Relaxed structures from a DFT study of F on O's site next to N on O's site in La2O3 (P-3m1); on the O site with 6 La at 2.73 Å and the O site with 4 La at 2.37 to 2.45 Å

They can include metastable forms, forms that only their symmetry keeps from distorting, and reference structures, such as a clean host or a free molecule. Many lattices were held, and may come from another functional. Learned potentials proposed many of the starting structures, and made any amorphous part.

A supercell with the defect (1 F, 48 La, 1 N and 70 O atoms), relaxed in r2SCAN:
120
Lattice="0 13.6321 0 11.8057 -6.816 0 0 -6.816 -12.254" pbc="T T T"
O 5.91 -3.411 -12.251
O 9.847 -3.399 -12.251
O 1.958 3.417 -12.251
O 5.898 3.405 -12.251
O 9.772 -10.173 -12.198
O 3.972 -6.868 -12.215
O 7.874 -6.808 -12.246
O 2.035 -3.355 -12.197
O 7.836 -0.051 -12.214
O 3.933 0.009 -12.246
O 0 0.083 -12.227
F -0.001 6.717 -12.226
La 3.917 -4.535 -10.757
La 0 -4.446 -10.756
La 7.889 2.281 -10.757
La 5.896 -7.952 -10.74
La 9.819 -7.935 -10.742
La 7.854 -4.564 -10.73
La 9.778 -1.184 -10.714
La 1.987 -1.119 -10.742
La 5.91 -1.136 -10.74
La 0 2.266 -10.731
La 3.952 2.252 -10.73
La 2.028 5.631 -10.715
O 1.917 -5.702 -10.158
O 9.89 1.114 -10.156
O 7.863 -9.08 -10.07
O 5.89 -5.682 -10.079
O 9.828 -5.663 -10.057
O 3.943 -2.264 -10.07
O 7.863 -2.3 -10.056
O 0 -2.237 -10.09
O 5.916 1.134 -10.079
O 1.978 1.153 -10.058
O 3.943 4.516 -10.057
O 0 4.568 -10.093
O 5.895 -7.954 -8.294
O 9.833 -7.939 -8.291
O 3.903 -4.55 -8.326
O 7.852 -4.56 -8.277
O 0.001 -4.507 -8.34
O 1.973 -1.123 -8.291
O 5.91 -1.138 -8.294
O 9.826 -1.14 -8.31
O 0 2.279 -8.272
O 3.954 2.256 -8.278
O 7.903 2.266 -8.326
O 1.98 5.676 -8.311
La 9.859 1.137 -7.665
La 1.948 7.952 -7.665
La 5.874 -5.69 -7.64
La 9.828 -5.669 -7.616
La 3.937 -2.27 -7.64
La 7.866 -2.286 -7.611
La 0 -2.244 -7.627
La 1.978 1.147 -7.616
La 5.932 1.126 -7.64
La 0 4.549 -7.628
La 3.939 4.531 -7.612
La 7.868 4.546 -7.64
O 0.001 6.857 -6.192
O 7.843 -6.837 -6.124
O 1.959 -3.42 -6.129
O 5.87 -3.412 -6.127
O 9.782 -3.373 -6.149
O 0 -0.06 -6.107
O 3.962 -0.022 -6.124
O 7.879 0.013 -6.137
O 2.025 3.443 -6.149
O 5.935 3.404 -6.127
O 9.848 3.396 -6.13
O 3.926 6.829 -6.138
La 9.849 -7.956 -4.613
La 3.917 -4.543 -4.619
La 7.837 -4.533 -4.635
La 1.957 -1.139 -4.613
La 5.878 -1.127 -4.615
La 9.817 -1.143 -4.622
La 3.969 2.284 -4.635
La 7.888 2.272 -4.619
La 1.989 5.673 -4.622
La 5.928 5.689 -4.615
La 0 9.067 -4.647
La 0 2.264 -4.536
O 9.784 -5.684 -3.993
O 7.848 -2.264 -3.967
O 2.022 1.132 -3.993
O 5.921 1.139 -3.955
O 9.842 1.124 -3.96
O 0 4.571 -4.001
O 3.959 4.552 -3.966
O 1.964 7.94 -3.96
O 5.884 7.955 -3.955
O 0 11.328 -3.953
O 3.915 -2.269 -3.94
O 7.891 4.546 -3.94
O 7.841 -4.528 -2.183
O 5.891 -1.127 -2.17
O 9.824 -1.143 -2.178
O 3.965 2.288 -2.183
O 7.885 2.272 -2.165
O 1.982 5.673 -2.177
O 5.916 5.689 -2.17
O 0 9.065 -2.194
O 3.921 9.089 -2.165
O 1.93 -1.126 -2.14
N 0 2.238 -2.125
O 9.876 5.69 -2.14
La 9.803 -5.636 -1.565
La 2.003 1.181 -1.565
La 3.923 -2.266 -1.504
La 7.858 -2.262 -1.512
La 5.923 1.141 -1.51
La 9.842 1.117 -1.512
La 0 4.509 -1.536
La 7.883 4.549 -1.504
La 3.948 4.554 -1.512
La 1.964 7.933 -1.512
La 5.883 7.957 -1.51
La 0 11.281 -1.546
